At the r²SCAN level, Pd6CoMg (P4/mmm, no. 123) shows a Co quadrupolar coupling constant CQ (absolute value) of 27.9 MHz and a highest NQR transition frequency for Co of 5.97 MHz.
According to r²SCAN, Ra2CaPuO6 (C2/m) has an E(VB) − E(VB−1) in the spin channel of the valence-band maximum of 0.91 eV.
At the r2SCAN+rVV10 level, Rb5Te2I2 (Cmce, no. 64) shows a calculated energy gap of 0.78 eV.
According to r²SCAN, Ti4Ir7Sn6 (Im-3m) has a number of 5p electrons per tin atom in filled states of 2.9 and an occupied Sn 5p band center relative to the Fermi level of -4.12 eV.
At the r²SCAN level, W3La2O12 (C2/c, no. 15) shows a number of 5d electrons per lanthanum atom in filled states of 1.0, an occupied La 5d band center relative to the valence band maximum of -2.78 eV, a number of 4f electrons per lanthanum atom in filled states of 0.2, an occupied La 4f band center relative to the valence band maximum of -1.79 eV, a number of 5d electrons per tungsten atom in filled states of 3.1 and an occupied W 5d band center relative to the valence band maximum of -3.63 eV.
At the r²SCAN level, Ru2CaGeN (Cmcm, no. 63) shows an unscreened plasma frequency of 3.56 eV, a Fermi velocity vF (rms) of 3.79 ×10⁵ m/s, a ρ0 × λ of 15.7 ×10⁻¹⁶ Ω m², a smallest intraband plasma frequency of 3.29 eV, a largest principal value of ωp of 3.91 eV and a resistivity–mean free path product along the best axis of 12.8 ×10⁻¹⁶ Ω m².
At the r2SCAN+rVV10 shifted to the HSE06 gap level, InBa3Se4Cl (I4/mcm, no. 140) shows a refractive index perpendicular to the c axis at 589 nm of 2.37 and an index of refraction for c-polarized light (589 nm) of 2.46.
According to r²SCAN, CaS (P6_3/mmc, no. 194) has an average electron effective mass of 0.54 mₑ.
According to r²SCAN, Zr3RhC (Cmcm) has a product of resistivity and electron mean free path along the least favourable axis of 26.3 ×10⁻¹⁶ Ω m².
According to r2SCAN+rVV10 shifted to the HSE06 gap, Ba3BiP (P21/c) has a calculated absorption edge offset above Eg of 0.23 eV, an E_onset (direct absorption, α = 10/μm) of 1.63 eV, a direct contribution to the absorption coefficient at 589 nm of 30 per μm and an ideal solar cell efficiency for a 0.5 μm thick absorber with direct absorption only of 26.7 %.
At the r²SCAN level, ordered BaFe2As0.5P1.5 (Amm2, no. 38) shows a product of resistivity and electron mean free path along the least favourable axis of 127 ×10⁻¹⁶ Ω m².
At the r²SCAN level, ordered Ba0.5Sr0.5Ag2 (Immm, no. 71) shows a R(450 nm) of 55 %, a R(550 nm) of 62 %, a R(633 nm) of 60 % and a R(650 nm) of 60 %.